crystal & symmetry & theory & result \\
\hline
Ti$_3$BBi & No. 63 & r2SCAN & Ti 3d orbital occupancy per atom 2.9; mean energy of the filled titanium 3d states measured from the Fermi level -1.65 eV; B 2p orbital occupancy per atom 2.7; mean energy of the filled boron 2p states measured from the Fermi level -2.33 eV; Bi 6s orbital occupancy per atom 1.6; mean energy of the filled bismuth 6s states measured from the Fermi level -11.89 eV \\
CaZrCu$_4$Al$_2$ & No. 187 & r2SCAN & ħω_p 3.65 eV; root mean square (RMS) electron velocity on the Fermi surface 4.39 ×10⁵ m/s; electrical resistivity times electron MFP 18.2 ×10⁻¹⁶ Ω m²; lowest plasma frequency ω$_p$ 2.05 eV; largest principal plasma frequency 4.23 eV; resistivity × MFP along the best axis 14.3 ×10⁻¹⁶ Ω m² \\
RbK₂Al₃F₁₂ & R3̄m & r2SCAN & magnitude of e²qQ/h at the K site 2.79 MHz; highest nuclear quadrupole resonance frequency of potassium 1.39 MHz; aluminum electric field gradient (V$_{zz}$) -3.35 ×10²¹ V/m²; aluminum electric field gradient (EFG) asymmetry parameter 0.06; magnitude of e²qQ/h at the Al site 11.9 MHz; highest nuclear quadrupole resonance frequency of aluminum 3.56 MHz \\
C14H19NO2 & P21 & r²SCAN+rVV10 & effective mass of electrons 4.40 m0 \\
MgHgUI$_6$ & No. 149 & r²SCAN+rVV10 & μ_0M_s 0.057 T \\
Pb$_3$O(OH)$_2$I$_2$ & No. 12 & r²SCAN shifted to the HSE06 gap+SOC & refractive index extrapolated to infinite wavelength 2.25; electronic dielectric constant 5.05; refractive index n (λ = 589 nm) 2.41; long-wavelength birefringence 0.291; optical birefringence at 589 nm 0.408; V$_d$ 9.3 \\
C20H10O2 & C2/c & r²SCAN+rVV10 & hole effective mass along [010] 5.3 m0; m*$_h$,a 24 m0 \\
TiVCoAl & No. 216 & r2SCAN & G-modulus 104 GPa; modulus of elasticity 255 GPa; Poisson's ratio 0.22; mass per unit volume 5.66 g/cm^3; B 154 GPa; universal anisotropy index A^U 0.09 \\
La₂ScAlS₆ & P2₁/c & HSE06 & theoretical direct gap E$_g$^dir 2.80 eV; theoretical band gap including spin-orbit coupling 2.78 eV \\
InP2S6 & R3 & r²SCAN+rVV10 & G-modulus 12.4 GPa; modulus of elasticity 31.6 GPa; Poisson's ratio 0.27; mass per unit volume 3.00 g/cm^3; B 20.5 GPa; universal anisotropy index A^U 2.6 \\
Sc$_6$PdAs$_2$S$_3$ & No. 12 & r2SCAN & Sc 3d contribution to N(E$_F$) in states per eV per Sc atom 0.73; Pd 4d contribution to N(E$_F$) in states per eV per Pd atom 0.10; As 4s contribution to N(E$_F$) in states per eV per As atom 0.003; As 4p contribution to N(E$_F$) in states per eV per As atom 0.065; S 3p contribution to N(E$_F$) in states per eV per S atom 0.047 \\
SrAuAl$_4$Ge$_2$ & No. 166 & r2SCAN & optical absorption per unit volume of a small spherical particle in water between 400 and 700 nm 8.8 μm²/μm³; optical absorption per unit volume of a small spherical particle in water between 700 and 1350 nm 6.6 μm²/μm³ \\